DFT results

- Li2NbBiO6 (No. 148): HSE06@PBE calculated Eg 2.99 eV